Simulation summary

Task: estimate the harmonic transition-state theory on optB88-vdW//rev-vdW-DF2 result for the dissociation of adsorbed cyclo[C(CH$_2$CH$_3$)(SiCl)CHCHCHCH] into adsorbed EtCp and SiCl on the Ni/Si-terminated (111) surface of NiSi (remark: the same calculation in rev-vdW-DF2 missed its lab check on barriers).
Answer: base-10 logarithm of the per-site reverse rate constant in s⁻¹ at 300 °C and unit coverages 0.7

Task: estimate the r2SCAN+rVV10 result for an adsorbed Cl atom on Ge(100)-2×1 with each dimer capped by one SH and one H and all SH groups along one side of the row (θ = 0.78 nm⁻²) (remark: a self-trapped state could be lower; the gap nearly closes, so it's sensitive to the cell and method).
Answer: deformation energy of the surface 0.26 eV, interaction term of the adsorption energy, with adsorbate and surface in their deformed geometries -2.15 eV, nonlocal correlation contribution to the adsorption energy (dispersion) -0.17 eV, adsorption-induced change in zero-point energy 0.02 eV and highest harmonic wavenumber of the adsorbate 147 cm⁻¹